Crystal  System  Method  Remark  Result
the gas-phase oxidative addition Ru(chd)(CO)2 + HBr → RuH(chd)Br(CO)2  chd: 1,3-cyclohexadiene  ωB97X-D3(BJ)  the path may end in a higher isomer of the product  entropy of reaction at 298 K and 1 bar -159.5 J/(mol K); ΣZPE(products) − ΣZPE(reactants) 11.2 kJ mol⁻¹
reaction of Ti(CH$_3$)Cl$_3$ with H$_2$O$_2$ to form Ti(CH$_3$)(OOH)Cl$_2$ and HCl in the gas phase  -  ωB97X-D3(BJ)  -  entropy of reaction at 298 K and 1 bar -11.7 J/(mol K); ΣZPE(products) − ΣZPE(reactants) -8.6 kJ mol⁻¹
gas-phase abstraction Rh(MeCp)(chd) + OH → Rh(cyclo[CH2CHCHCHCHCH])(MeCp) + H2O  chd: 1,3-cyclohexadiene  ωB97X-D3(BJ)  -  entropy of reaction at 298 K and 1 bar 19.8 J/(mol K); ΣZPE(products) − ΣZPE(reactants) -2.1 kJ mol⁻¹
the gas-phase ligand exchange GaF3 + Si(CH3)3(N(CH3)2) → Ga(N(CH3)2)F2 + SiF(CH3)3  -  ωB97X-D3(BJ)  -  entropy of reaction at 298 K and 1 bar 2.7 J/(mol K); ΣZPE(products) − ΣZPE(reactants) 0.6 kJ mol⁻¹
the gas-phase protolysis GeCl(NH2)3 + NH3 → Ge(NH2)4 + HCl  -  ωB97X-D3(BJ)  -  entropy of reaction at 298 K and 1 bar -24.5 J/(mol K); ΣZPE(products) − ΣZPE(reactants) -6.4 kJ mol⁻¹
gas-phase reaction HfCp2Cl2 + SiH3NHSiH3 → Hf(N(SiH3)2)Cp2Cl + HCl  second reactant: a molecular model of an imide bridge; surface modeled: silicon nitride  ωB97X-D3(BJ)  -  entropy of reaction at 298 K and 1 bar -43.8 J/(mol K)
gas-phase reaction of Al(N(CH$_3$)$_2$)3 with atomic bromine to form Al(CH$_3$NCH$_2$)(N(CH$_3$)$_2$)2 and HBr  -  ωB97X-D3(BJ)  -  entropy of reaction at 298 K and 1 bar 46.1 J/(mol K); ΣZPE(products) − ΣZPE(reactants) -20.5 kJ mol⁻¹
the gas-phase protolysis Rh(MeCp)(chd) + CH3CH2OH → Rh(CH3CH2O)(chd) + MeCpH  MeCpH: 1-methylcyclopentadiene, chd: 1,3-cyclohexadiene  ωB97X-D3(BJ)  -  entropy of reaction at 298 K and 1 bar 20.4 J/(mol K); ΣZPE(products) − ΣZPE(reactants) -2.6 kJ mol⁻¹
gas-phase abstraction channel Cu(iPr-amd) + OH → Cu(CH$_3$CH(CH$_3$)NC(CH$_3$)NC(CH$_3$)CH$_3$) + H$_2$O  iPr-amd: N,N'-diisopropylacetamidinate  ωB97X-D3(BJ)  -  entropy of reaction at 298 K and 1 bar 7.6 J/(mol K)
the gas-phase reaction MoH2Cp2 + Si(OCH3)(OSiH3)3 → MoH2(CH3O)Cp + Si(OSiH3)3(cyclo[CHCHCHCHCH])  second reactant: a molecular model of a methoxy group; surface modeled: silica  ωB97X-D3(BJ)  -  entropy of reaction at 298 K and 1 bar 12.1 J/(mol K); ΣZPE(products) − ΣZPE(reactants) -6.6 kJ mol⁻¹
the gas-phase ligand exchange Si(OCH3)4 + GeH4 → SiH(OCH3)3 + GeH3OCH3  -  ωB97X-D3(BJ)  -  entropy of reaction at 298 K and 1 bar 44.4 J/(mol K); ΣZPE(products) − ΣZPE(reactants) 2.2 kJ mol⁻¹
the gas-phase protolysis Ni(acac)2 + CH3CH(CH3)OH → Ni(CH3CH(CH3)O)(acac) + Hacac  Hacac: acetylacetone (enol), acac: acetylacetonate  ωB97X-D3(BJ)  a ground state's spin is unsure  entropy of reaction at 298 K and 1 bar 10.6 J/(mol K); ΣZPE(products) − ΣZPE(reactants) 0.6 kJ mol⁻¹
reaction of SiH$_2$I$_2$ with CH$_3$CH$_2$OH to form SiHI$_2$OCH$_2$CH$_3$ and H$_2$ in the gas phase  -  ωB97X-D3(BJ)  -  entropy of reaction at 298 K and 1 bar -48.7 J/(mol K); ΣZPE(products) − ΣZPE(reactants) -17.3 kJ mol⁻¹
reaction of Mo(CH$_3$O)$_2$Cl$_3$ with CH$_3$OH to form Mo(CH$_3$O)$_3$Cl$_2$ and HCl in the gas phase  -  ωB97X-D3(BJ)  -  entropy of reaction at 298 K and 1 bar -21.4 J/(mol K); ΣZPE(products) − ΣZPE(reactants) -9.9 kJ mol⁻¹
the gas-phase abstraction SiH(N(CH3)2)3 + CH3 → SiH(N(CH2)(CH3))(N(CH3)2)2 + CH4  -  ωB97X-D3(BJ)  -  entropy of reaction at 298 K and 1 bar 3.8 J/(mol K); ΣZPE(products) − ΣZPE(reactants) 4.3 kJ mol⁻¹
the gas-phase silylation Zn(CH3)2 + SiH4 → Zn(SiH3)(CH3) + CH4  -  ωB97X-D3(BJ)  -  entropy of reaction at 298 K and 1 bar 5.5 J/(mol K)
reaction of ScCl$_3$ with CH$_3$OH to form Sc(CH$_3$O)Cl$_2$ and HCl in the gas phase  -  ωB97X-D3(BJ)  -  entropy of reaction at 298 K and 1 bar -2.1 J/(mol K)
gas-phase reaction between CoCl$_2$ and SiCl$_2$ yielding the insertion product Co(SiCl$_3$)Cl  -  ωB97X-D3(BJ)  a ground state's spin is unsure  entropy of reaction at 298 K and 1 bar -152.2 J/(mol K); ΣZPE(products) − ΣZPE(reactants) 5.5 kJ mol⁻¹
gas-phase addition of SiH$_2$Cl$_2$ to Ta((CH$_3$)$_3$CN)(N(CH$_3$)$_2$)3 giving Ta(SiH$_2$ClNC(CH$_3$)$_3$)(N(CH$_3$)$_2$)3Cl  -  ωB97X-D3(BJ)  -  entropy of reaction at 298 K and 1 bar -204.2 J/(mol K); ΣZPE(products) − ΣZPE(reactants) 13.1 kJ mol⁻¹
ligand redistribution MoO(CH$_3$)$_2$Cl$_2$(g) + Al(CH$_3$)$_3$(g) → MoO(CH$_3$)$_3$Cl(g) + Al(CH$_3$)$_2$Cl(g)  -  ωB97X-D3(BJ)  -  entropy of reaction at 298 K and 1 bar -8.2 J/(mol K); ΣZPE(products) − ΣZPE(reactants) 4.2 kJ mol⁻¹
the gas-phase oxygen transfer Ru(CO)3 + N2O → RuO(CO)3 + N2  -  ωB97X-D3(BJ)  -  entropy of reaction at 298 K and 1 bar -5.9 J/(mol K); ΣZPE(products) − ΣZPE(reactants) -6.5 kJ mol⁻¹
the gas-phase oxidative addition Mo(EtCp)2 + HI → MoH(EtCp)2I  -  ωB97X-D3(BJ)  -  entropy of reaction at 298 K and 1 bar -174.7 J/(mol K); ΣZPE(products) − ΣZPE(reactants) 19.8 kJ mol⁻¹
gas-phase oxidative addition of Cl$_2$ to Rh(CH$_2$CHCH$_2$)(CO)$_2$ to form Rh(CH$_2$CHCH$_2$)Cl$_2$(CO)$_2$  -  ωB97X-D3(BJ)  -  entropy of reaction at 298 K and 1 bar -158.8 J/(mol K); ΣZPE(products) − ΣZPE(reactants) 8.3 kJ mol⁻¹
reaction of RuH$_2$(PF$_3$)$_4$ with HCl to form RuHCl(PF$_3$)$_4$ and H$_2$ in the gas phase  -  ωB97X-D3(BJ)  -  entropy of reaction at 298 K and 1 bar -28.0 J/(mol K); ΣZPE(products) − ΣZPE(reactants) -6.3 kJ mol⁻¹